La2Rh2Zn [C2/c], (001) surface, 11.5 Å film
functional: BEEF-vdW
calculated E_gap: 0.00 eV

tetragonal RuIr5Ga4 [P4/mmm]
functional: r²SCAN+SOC
calculated E_gap: 0.00 eV

hexagonal Zr4C2AsSe [P-6m2]
functional: BEEF-vdW
calculated E_gap: 0.00 eV

orthorhombic PtNiCu3 [Imm2], (010) surface, d_slab = 7.0 Å
functional: r²SCAN+rVV10
calculated E_gap: 0.00 eV

PtSnTe [Pca21], (100) surface, 13.0 Å film
functional: DFT-LDA
calculated E_gap: 0.00 eV

Ir2SbAsS2 [P21]
functional: DFT-LDA
calculated E_gap: 1.23 eV

Ca3CrN3 [Cmcm], (001) surface, 12.5 Å film
functional: PBEsol+DMFT
calculated E_gap: 0.00 eV

RhPtCu4 [P4/mmm], (110) surface, 7.7 Å film
functional: AM05
calculated E_gap: 0.00 eV